When an O atom (bonded to 1 In, 1 Ga and 2 Zn; 2.79 Å from the defect) at interstitial H (charge -1; as H on metal; nearest metals Zn at 1.7 Å, Zn at 1.7 Å, Zn at 2.4 Å, Zn at 2.5 Å and Zn at 3.0 Å) in melt-quenched amorphous InGaZnO₄ (quench rate 270 K/ps) is calculated with r2SCAN (remark: such values missed their lab check; a learned potential made the glass; usually not the lowest form at this charge), the electric quadrupole coupling constant C_Q of the O-17 nucleus is 2.13 MHz and the asymmetry parameter of the nuclear quadrupole interaction is 0.79.